Computed values

According to DFT-PBEsol, off-center Cl on Ti's site in Al3Ti (I4/mmm) (D022 structure) (remark: not checked against measurements) has a defect formation energy relative to the lowest-energy Cl site at the Al-rich limit where a native defect becomes spontaneous of 0.00 eV, a defect formation energy relative to the lowest-energy Cl site at the Ti-rich limit where a native defect becomes spontaneous of 2.08 eV and a defect formation energy relative to the lowest-energy Cl site, with chemical potentials halfway between their extremes of 0.83 eV.
At the DFT-r2SCAN level, Cl at an interstitial site in cubic molybdenum (#229) (remark: not checked against measurements; may not be converged with the cell's size) shows a defect formation energy relative to the lowest-energy Cl site of 2.88 eV.